Simulation summary

Within r²SCAN, Sc4VMo7B8C4 [Amm2, No. 38] is found to have a bulk modulus of 263 GPa.

Within r2SCAN+rVV10 with HSE06 band edges, a SrCl2(111) (Fm-3m)/KBiS2(10-14) (R-3m) junction, fit 2 is found to have a valence offset (film less substrate) of -2.53 eV and a conduction offset (film less substrate) of 2.42 eV.

PtCoO2(0001) (R-3m)/SrTe(100) (Fm-3m) was studied in r2SCAN+rVV10 with HSE06 band edges (remark: this method failed a lab check: a barrier's change between two metals on one substrate), where its electron barrier equals 0.468 eV and its hole barrier equals 1.73 eV.

Fm-3m Au(110) on Fd-3m Y2Ti2O7(110) was studied in r2SCAN+rVV10, where its shortest distance across equals 2.27 Å and its interface dipole equals 1.04 eV.

Fd-3m MgAl2O4(111) on Fd-3m ZnGa2O4(111), fit 3 was studied in r2SCAN+rVV10, where its work of separation equals 5.03 J/m², its shortest distance across equals 1.93 Å and its interface dipole equals -1.01 eV.

F-43m ZnS(110) on Pnnm OsSb2(110) was studied in r2SCAN+rVV10 with HSE06 band edges, where its valence offset (film less substrate) equals -1.17 eV and its conduction offset (film less substrate) equals 1.35 eV.

TiTe2(0001) (P-3m1)/YOF(0001) (R-3m) was studied in r2SCAN+rVV10 with HSE06 band edges (remark: this method failed a lab check: a barrier's change between two metals on one substrate), where its electron barrier equals 4.35 eV and its hole barrier equals 2.31 eV.

HfTaC [P3m1] was studied in r²SCAN (remark: the magnetic order is undecided), where its magnetic moment equals 0.12 μB/atom.

Within r2SCAN+rVV10, a film of Al(100) (Fm-3m) on ZnSiN2(010) (Pna2_1) is found to have a shortest distance across of 1.90 Å and an interface dipole of 0.192 eV.

Within r2SCAN+rVV10 with HSE06 band edges, a KMgF3(100) (Pm-3m)/SrHfO3(010) (Pnma) junction is found to have a valence offset (film less substrate) of -3.54 eV and a conduction offset (film less substrate) of 0.517 eV.

HfSi2 on BeTe(001) was studied in r²SCAN, where its interface energy equals 0.446 J/m².

Within r2SCAN+rVV10, a film of Gd2BiO2(101) (I4/mmm) on AlN(11-20) (P6_3mc) is found to have a shortest distance across of 1.76 Å and an interface dipole of -1.79 eV.

Fm-3m SrO(100) on I4/mmm Ca4As2O(001) was studied in r2SCAN+rVV10, where its work of separation equals 0.660 J/m², its shortest distance across equals 2.34 Å and its interface dipole equals -1.80 eV.

Within r2SCAN+rVV10 with HSE06 band edges, a ZnGa2O4(110) (Fd-3m)/Rb2Se(110) (Fm-3m) junction, fit 2 is found to have a valence offset (film less substrate) of -2.09 eV and a conduction offset (film less substrate) of -0.303 eV.

Within r2SCAN+rVV10 with HSE06 band edges, P63mc BeO(0001)A on P63/mmc WS2(0001) is found to have a valence offset (film less substrate) of -2.11 eV and a conduction offset (film less substrate) of 5.98 eV.

Within r2SCAN+rVV10, a film of Bi4Si3O12(110) (I-43d) on InP(110) (F-43m) is found to have a work of separation of 0.578 J/m², a shortest distance across of 1.65 Å and an interface dipole of 0.101 eV.

Within r2SCAN+rVV10, a film of WO3(001) (P4/nmm) on GdTaO4(001) (P2/c) is found to have a work of separation of 1.15 J/m², a shortest distance across of 1.94 Å and an interface dipole of -0.424 eV.

Within r2SCAN+rVV10, a film of TiN(100) (Fm-3m) on NbPd3(001) (I4/mmm) is found to have a work of separation of 2.69 J/m², a shortest distance across of 2.08 Å and a contact potential of -1.92 eV.

a film of KMgF3(110) (Pm-3m) on InN(11-20) (P6_3mc), fit 2 was studied in r2SCAN+rVV10, where its work of separation equals 1.00 J/m², its shortest distance across equals 2.13 Å and its interface dipole equals -0.310 eV.

a film of CuBr(110) (F-43m) on Sc2Se3(001) (Fddd) was studied in r2SCAN+rVV10, where its work of separation equals 0.808 J/m², its shortest distance across equals 2.30 Å and its interface dipole equals 0.0753 eV.

Within r²SCAN, (Na,Ba)O_x-inserted amorphous SiO2/HfO2 (inserted cations: 75% Na, 25% Ba) (remark: a learned potential made the glass) is found to have a threshold shift of -1.51 V, an added thickness of 2.00 Å and an energy per cation from its crystalline oxide of -1.28 eV.

The (102) surface of Pt4InSn [Amm2, No. 38] was studied in r²SCAN, where its surface energy equals 1.06 J/m2.

Within r2SCAN+rVV10 with HSE06 band edges, an InGaZnO4(11-20) (R3m)/TiO2(101) (P4_2/mnm) junction is found to have a valence offset (film less substrate) of -0.272 eV and a conduction offset (film less substrate) of -0.660 eV.

Within r2SCAN+rVV10, a film of In(101) (I4/mmm) on SrMg2As2(0001) (P-3m1) (remark: this method failed a lab check: work of separation) is found to have a work of separation of 0.765 J/m².